crystal, space group, functional, shear modulus μ [GPa], E [GPa], Poisson's ratio ν, density ρ [g/cm^3], modulus of hydrostatic compression [GPa], universal anisotropic index
Hf4AuSi4, C2/m, r²SCAN, 93.6, 236, 0.26, 11.1, 162, 0.21